Computed values

InAs (F-43m), extrinsic stacking fault on (111)
functional: HSE06 on r2SCAN geometries
remark: not checked against measurements; the cell has little or no gap
fault energy per unit area: 26.1 mJ/m²

gaseous GaCl(OH2), name: aquachlorogallium
functional: ωB97M-V//ωB97X-D3(BJ)
energy of the optimised cation relative to the vertically ionised molecule: -0.72 eV

product-side complex on the gas-phase ligand-exchange pathway from Ga(C2H5)3 + AlCl3 to Ga(C2H5)2Cl + Al(C2H5)Cl2, calculated as a singlet
functional: ωB97X-D3(BJ)
Al–C separation for the bond created by the reaction: 1.93 Å
Mayer bond order for the aluminum–carbon bond established in the course of the reaction: 1.08

4-formula-unit perovskite SrTiO3 cell containing 1 Sc and 1 Nb in place of Ti atoms, lowest-energy configuration found, zero stress, space group P1, pseudocubic axes a ≤ b ≤ c, single-domain response at 0 K and constant strain
functional: PBEsol
remark: the same calculation in r2SCAN+rVV10 missed its lab check; functionals disagree on how polar it is; the cell is polar, so this may be a frozen ferroelectric's response; omits the quantum motion that keeps real SrTiO3 non-polar
c-axis large-signal dielectric constant κ for a ±1 MV/cm field swing: 117
field-induced polarization at 1 MV/cm along c (stiffer field polarity): 8.95 μC cm⁻²
dielectric energy density at 1 MV/cm along the stiffer of the ±c directions: 3.94 J/cm³
induced polarization at 1 MV/cm in the softer direction along the c axis: 11.54 μC cm⁻²
stored energy density at 1 MV/cm along c (softer field polarity): 5.23 J/cm³

association complex formed by RhCl(CO)2 and Si2H6 in the gas phase before they exchange ligands to yield RhH(CO)2 and SiH3SiH2Cl, calculated as a singlet
functional: ωB97X-D3(BJ)
Si–Cl separation for the bond created by the reaction: 4.39 Å
Mayer bond order for the silicon–chlorine bond established in the course of the reaction: 0.04

metathesis reaction WOCl4 + Al(C2H5)3 → WO(C2H5)Cl3 + Al(C2H5)2Cl in the gas phase
functional: PBE0-D3(BJ)//ωB97X-D3(BJ)
remark: not checked against measurements
reaction enthalpy ΔH_r (298 K): -85.3 kJ/mol

hydroxyl-terminated monoclinic HfO2(-111) with 2.3 terminal and 2.3 bridged OH per nm², band of the bend of OH bonded to Hf (one mode per cell) at the reacting site before the step (O)2HfCl2* + H2O → (O)2HfCl(OH)* + HCl (earlier: HfCl4 binds at O-H and loses Cl as HCl, then the grafted group loses Cl as HCl to another O-H), cell area 1.3 nm²
functional: r2SCAN+rVV10
remark: not checked against measurements
infrared intensity I_⊥ (per cell, field perpendicular to the surface plane): 2.9 km/mol

isolated neutral Zn–Zr diatomic system, energetically lowest electronic state obtained
functional: scalar-relativistic r2SCAN
ΔE from the lowest to the next-lowest electronic configuration found at R = 0.3 Å: 0.44 eV
ΔE from the lowest to the next-lowest electronic configuration found at R = 0.4 Å: 0.21 eV
ΔE from the lowest to the next-lowest electronic configuration found at R = 0.9 Å: 0.93 eV
ΔE from the lowest to the next-lowest electronic configuration found at R = 1 Å: 0.77 eV
ΔE from the lowest to the next-lowest electronic configuration found at R = 1.1 Å: 0.54 eV
ΔE from the lowest to the next-lowest electronic configuration found at R = 1.2 Å: 0.29 eV

Si2N2O (Cmc2_1, #36), silicon vacancy, overall spin moment 0 μB when the defect charge is 0, 1 μB when it is -1, metastable arrangement when it is 0
functional: HSE06
remark: one charge is never the lowest (negative U)
mass-weighted displacement ΔQ between charge states 0 and -1: 3.41 amu^½ Å
maximum atomic displacement between charge states 0 and -1: 0.26 Å

otherwise H-saturated 4H-SiC(000-1), reaction SiCl2(g) + CH3* → CH2(SiHCl2)* (insertion in a surface bond) at a surface C atom, co-adsorbed H on an adjacent C, slab supercell with 0.98 nm² surface area per side
functional: r2SCAN+rVV10
difference in zero-point energy between the transition state and the adsorbed state: -0.09 eV
ΔE_ZPE of the TS with respect to the separated reactants: -0.09 eV
ZPE(adsorbed state before reaction) − ZPE(separated reactants): 0.00 eV
ΔZPE of reaction (separated reactants → product): -0.01 eV

aqueous conversion of [MoO2(H2PO4)2(H2O)2] (distorted octahedral, singlet, ligand bound by 2 phosphoryl O, protonated at phosphoryl O ×4) to [MoO2(H2PO4)(H3PO4)(OH)(H2O)] (octahedral, singlet, ligand bound by 2 phosphoryl O, protonated at phosphoryl O ×5), balanced by liquid water; ligand, in any protonation state: phosphate
functional: LC-ωPBE-D3(BJ)/SMD//B3LYP-D4 with no outer waters
remark: not checked against measurements
standard Gibbs free energy change at 25 °C: -10.3 kJ/mol

sublimation Zn2(C5H11N2)4(s) → Zn2(C5H11N2)4(g) (C5H11N2 has SMILES C=C(C)[N-]N(C)C), crystal type: molecular, space group: P21, formula units per primitive cell: 2
functional: r2SCAN-D4//rev-vdW-DF2
remark: the same calculation in rev-vdW-DF2 missed its lab check on differences between like compounds
E_sub (no ZPE or thermal corrections): 133.9 kJ/mol
estimated sublimation enthalpy ΔH_sub at 298 K (static ΔE_sub − 2RT): 128.9 kJ/mol
D4 term of the sublimation energy excluding zero-point and thermal effects: 92.4 kJ/mol